{"compound": "ScF3(100) at its fivefold site", "system": "reaction Sc* + 3 F* + 2 Hacac(g) → Sc vacancy + ScF(acac)2(g) + 2 HF(g) at a top Sc atom (originally bonded to 5 F), 1.62 nm² cell", "method": "RPBE//r2SCAN+rVV10", "remark": "r2SCAN+rVV10 missed its lab check on which materials etch; the vacancy's form may be peculiar to r2SCAN+rVV10", "overall reaction energy per atom removed [eV]": 3.98}
{"compound": "β-ZrF₄(100) with one extra ZrF₄ unit", "system": "reaction Zr* + 4 F* + 3 C2H6(g) → ZrF(C2H5)3(g) + 3 HF(g) at the added Zr atom (originally bonded to 6 F), 1.54 nm² cell", "method": "ωB97M-V//r2SCAN+rVV10", "remark": "r2SCAN+rVV10 missed its lab check on which materials etch", "overall reaction energy per atom removed [eV]": 9.56}
{"compound": "fluorine-passivated β-Ga₂O₃(010) with 11.6 fluorine atoms per nm²", "system": "reaction Ga* + 3 F* + N2H4(g) → Ga vacancy + GaF3(N2H4)(g) at a top Ga atom (originally bonded to 3 F and 2 O), 1.37 nm² cell", "method": "HSE06-D3(BJ)//r2SCAN+rVV10", "remark": "not checked against measurements; the surface is metastable, as it has a lower form", "overall reaction energy per atom removed [eV]": 2.67}
{"compound": "(0001)-oriented LaF₃ surface", "system": "reaction La* + 3 F* + Hdmae(g) → La vacancy + LaF2(dmae)(g) + HF(g) (dmae = 2-dimethylaminoethoxide) at a top La atom (originally bonded to 9 F), 1.33 nm² cell", "method": "rev-vdW-DF2//r2SCAN+rVV10", "remark": "r2SCAN+rVV10 missed its lab check on which materials etch", "overall reaction energy per atom removed [eV]": 5.35}
{"compound": "fluorinated α-Al2O3(0001), with 15.3 F per nm²", "system": "reaction Al* + 3 F* + SiI4(g) → Al vacancy + AlF2I(g) + SiFI3(g) at a top Al atom (originally bonded to 3 O and 3 F), 1.37 nm² cell", "method": "ωB97M-V//r2SCAN+rVV10", "remark": "r2SCAN+rVV10 missed its lab check on which materials etch", "overall reaction energy per atom removed [eV]": 4.42}
{"compound": "fivefold-coordinated site on the α-AlF₃ (01-12) surface", "system": "reaction Al* + 3 F* + 2 HBr(g) → Al vacancy + AlFBr2(g) + 2 HF(g) at a top Al atom (originally bonded to 5 F), 1.92 nm² cell", "method": "r2SCAN+rVV10", "remark": "this method missed its lab check on which materials etch", "overall reaction energy per atom removed [eV]": 6.13}
{"compound": "(110)-oriented MgF₂ surface", "system": "reaction Mg* + 2 F* + NH3(g) → Mg vacancy + MgF2(NH3)(g) at a top Mg atom (originally bonded to 5 F), 1.58 nm² cell", "method": "RPBE//r2SCAN+rVV10", "remark": "not checked against measurements", "overall reaction energy per atom removed [eV]": 3.33}
{"compound": "(110)-oriented CuI surface", "system": "reaction Cu* + I* + HNMe2(g) → Cu vacancy + Cu(NMe2)(g) + HI(g) at a top Cu atom (originally bonded to 3 I), 1.52 nm² cell", "method": "rev-vdW-DF2//r2SCAN+rVV10", "remark": "r2SCAN+rVV10 missed its lab check on which materials etch; includes a rearrangement of the surface; the vacancy's form may be peculiar to r2SCAN+rVV10", "overall reaction energy per atom removed [eV]": 4.85}
{"compound": "solid CoCl₂", "space_group": "R-3m", "system": "etch reaction CoCl2(s) + CH3OH(g) → CoCl(OCH3)(g) + HCl(g)", "method": "HSE06-D3(BJ)//r2SCAN+rVV10", "remark": "only r2SCAN+rVV10 has a lab check's verdict", "overall reaction energy per atom removed [eV]": 3.11}
{"compound": "solid CaF₂", "space_group": "Fm-3m", "system": "etch reaction CaF2(s) + Hacac(g) → CaF(acac)(g) + HF(g)", "method": "HSE06-D3(BJ)//r2SCAN+rVV10", "remark": "only r2SCAN+rVV10 has a lab check's verdict", "overall reaction energy per atom removed [eV]": 3.90}
{"compound": "solid SnF₄", "space_group": "I4/mmm", "system": "etch reaction SnF4(s) + 3 CH3SH(g) → SnF(SCH3)3(g) + 3 HF(g)", "method": "rev-vdW-DF2//r2SCAN+rVV10", "remark": "only r2SCAN+rVV10 has a lab check's verdict", "overall reaction energy per atom removed [eV]": 0.77}
{"compound": "bulk NiCl2", "space_group": "R-3m", "system": "etch reaction NiCl2(s) + 2 HNMe2(g) → Ni(NMe2)2(g) + 2 HCl(g)", "method": "r2SCAN+rVV10", "remark": "its electronic state is in doubt", "overall reaction energy per atom removed [eV]": 4.32}
{"compound": "(100)-oriented LiF surface", "system": "reaction Li* + F* + CH3CN(g) → Li vacancy + LiF(CH3CN)(g) at a top Li atom (originally bonded to 5 F), 1.18 nm² cell", "method": "r2SCAN+rVV10", "remark": "not checked against measurements", "overall reaction energy per atom removed [eV]": 3.35}
{"compound": "solid ZrF₄", "space_group": "C2/c", "system": "etch reaction ZrF4(s) + 2 pyridine(g) → ZrF4(py)2(g) (py = pyridine)", "method": "HSE06-D3(BJ)//r2SCAN+rVV10", "remark": "only r2SCAN+rVV10 has a lab check's verdict", "overall reaction energy per atom removed [eV]": 0.27}
{"compound": "fluorinated (10-10)-oriented wurtzite ZnO, fluorine areal density 11.9×10¹⁴ cm⁻²", "system": "reaction Zn* + 2 F* + Si(CH3)3(OCH3)(g) → Zn vacancy + ZnF(OCH3)(g) + SiF(CH3)3(g) at a top Zn atom (originally bonded to 4 F and 1 O), 1.34 nm² cell", "method": "RPBE//r2SCAN+rVV10", "remark": "r2SCAN+rVV10 missed its lab check on which materials etch; the surface is metastable, as it has a lower form", "overall reaction energy per atom removed [eV]": 1.18}
{"compound": "fluorinated monoclinic ZrO2(-111), with 18.0 F per nm²", "system": "reaction Zr* + 4 F* + 3 HCl(g) → Zr vacancy + ZrFCl3(g) + 3 HF(g) at a top Zr atom (originally bonded to already come out onto the surface, 6.4 Å from its site, and has 6 F), in a rebuilt form of the surface, 1.33 nm² cell", "method": "ωB97M-V//r2SCAN+rVV10", "remark": "r2SCAN+rVV10 missed its lab check on which materials etch; the surface has many rebuilt forms, and lower ones may exist; the surface is metastable, as it has a lower form", "overall reaction energy per atom removed [eV]": 3.19}
{"compound": "bare bixbyite In2O3(111)", "system": "reaction In* + 3 HCl(g) + CO(g) → In vacancy holding 3 H + InCl3(CO)(g) at a top In atom (originally bonded to 5 O), 1.78 nm² cell", "method": "HSE06-D3(BJ)//r2SCAN+rVV10", "remark": "not checked against measurements; the last uptake includes an O atom's return to its site", "overall reaction energy per atom removed [eV]": -1.81}
{"compound": "Cl-terminated m-HfO₂(-111) (9.2 Cl nm⁻²)", "system": "reaction Hf* + 4 Cl* + DME(g) → Hf vacancy + HfCl4(DME)(g) (DME = 1,2-dimethoxyethane) at a top Hf atom (originally bonded to 4 O and 3 Cl), 1.31 nm² cell", "method": "rev-vdW-DF2//r2SCAN+rVV10", "remark": "not checked against measurements; includes the strain of a crowded layer; may include a rearrangement of the surface", "overall reaction energy per atom removed [eV]": -0.37}
{"compound": "solid TiO₂", "space_group": "I41/amd", "system": "etch reaction TiO2(s) + 4 CH3OH(g) → Ti(OCH3)4(g) + 2 H2O(g)", "method": "ωB97M-V//r2SCAN+rVV10", "remark": "only r2SCAN+rVV10 has a lab check's verdict", "overall reaction energy per atom removed [eV]": 0.98}
{"compound": "GaF₃(01-12) with a single extra GaF₃ formula unit", "system": "reaction Ga* + 3 F* + 3 Hhfac(g) → Ga(hfac)3(g) + 3 HF(g) at the added Ga atom (originally bonded to 6 F), 2.01 nm² cell", "method": "RPBE//r2SCAN+rVV10", "remark": "r2SCAN+rVV10 missed its lab check on which materials etch", "overall reaction energy per atom removed [eV]": 0.57}
{"compound": "amorphous-phase AlOF", "system": "reaction Al* + 3 F* + 3 HI(g) → Al vacancy + AlI3(g) + 3 HF(g) at a top Al atom (originally bonded to 4 F and 2 O), in a rebuilt form of the surface, 1.39 nm² cell", "method": "r2SCAN+rVV10", "remark": "this method missed its lab check on which materials etch; one site of one small amorphous model", "overall reaction energy per atom removed [eV]": 6.54}
{"compound": "solid ZnCl₂", "space_group": "Pna21", "system": "etch reaction ZnCl2(s) + CH3CN(g) → ZnCl2(CH3CN)(g)", "method": "r2SCAN+rVV10", "overall reaction energy per atom removed [eV]": 0.93}
{"compound": "HfF4(100) with one added HfF4 unit", "system": "reaction Hf* + 4 F* + Hhfac(g) → HfF3(hfac)(g) + HF(g) at the added Hf atom (originally bonded to 6 F), 1.52 nm² cell", "method": "HSE06-D3(BJ)//r2SCAN+rVV10", "remark": "r2SCAN+rVV10 missed its lab check on which materials etch", "overall reaction energy per atom removed [eV]": 1.58}
{"compound": "solid MgCl₂", "space_group": "R-3m", "system": "etch reaction MgCl2(s) + Hacnac(g) → MgCl(acnac)(g) + HCl(g) (acnac = 4-iminopent-2-en-2-olate)", "method": "HSE06-D3(BJ)//r2SCAN+rVV10", "remark": "only r2SCAN+rVV10 has a lab check's verdict", "overall reaction energy per atom removed [eV]": 2.34}